{"formula": "Pr6RuBr10", "sg": "P-1, #2", "xc": "r2SCAN+rVV10 shifted to the HSE06 gap", "long-wavelength refractive index": 2.64, "ε_∞": 6.99, "n(589 nm)": 2.52, "zero-frequency electronic birefringence Δn(0)": 0.248, "refractive-index anisotropy at 589 nm": 0.651, "direct optical absorption onset E_onset at 1 μm⁻¹ [eV]": 0.73}
{"formula": "CaBi2O5", "sg": "Pbca, #61", "xc": "r2SCAN shifted to the HSE06 gap", "long-wavelength refractive index": 2.22, "ε_∞": 4.93, "n(589 nm)": 2.41, "zero-frequency electronic birefringence Δn(0)": 0.094, "refractive-index anisotropy at 589 nm": 0.196, "direct optical absorption onset E_onset at 1 μm⁻¹ [eV]": 2.27}